First-principles data

With HSE06, we obtain for Ba4PdCuZn2 (11-20) [No. 187] (11.2 Å film) a N(E) within ~0.2 eV of E_F of 0.701 states/eV per atom.
Calculations on a neutral P interstitial in Al3PAs2 [I-4m2] (30-atom cell, from the pure elements) with PBEsol (remark: doubtful) yield a defect formation enthalpy ΔH_f of 2.98 eV.